First-principles data

At the r2SCAN meta-GGA level, CrNiW [No. 74] (+2% equibiaxial strain in (010), other strain components zero) shows a mean nearest-neighbour (NN) spacing of 2.494 Å, a smallest first-neighbour distance of chromium of 2.329 Å and a d_max from Cr to its first coordination shell of 2.409 Å.
According to r2SCAN meta-GGA, Nb5Ir4Pd [P4/mmm] (+2% uniaxial strain along [001], other dimensions held) has a mean nearest-neighbour (NN) spacing of 2.812 Å, a smallest first-neighbour distance of iridium of 2.789 Å and a d_max from Ir to its first coordination shell of 2.852 Å.
At the r2SCAN meta-GGA level, F6MnRbV [No. 149] (at the lattice parameters of KMnVF6) shows a mean nearest-neighbour (NN) spacing of 2.045 Å and a mean Rb-site bond distance (CN = 6) of 2.686 Å.
According to r2SCAN meta-GGA, GeSiTi2 [No. 47] ([001]–[100] shear strain: +3%) has a mean nearest-neighbour (NN) spacing of 2.622 Å, a smallest first-neighbour distance of silicon of 2.622 Å and a d_max from Si to its first coordination shell of 2.919 Å.